SnSi2Ge3 (C222) (+2% biaxial strain in the (001) plane, other dimensions held) was studied in PET-OMat-S (machine-learned potential), where its strain energy equals 8.060 meV atom⁻¹ and its average in-plane normal stress (+ tensile, − compressive) equals 2.543 GPa.
Within PBEsol, Cs2NaLaCl6 (I4/mmm) is found to have an average volume per atom of 32.4 A^3/atom.
Within PBE+SOC, ZrSnO4 (P-4m2) is found to have a calculated band gap of 1.68 eV.
ordered Mo0.5W0.5S2 (P-6m2) (-1% biaxial strain in the (0001) plane) was studied in PET-OMat-S+D3(BJ) (machine-learned potential) (remark: without LO-TO splitting), where its ω_max(Γ) equals 464 1/cm.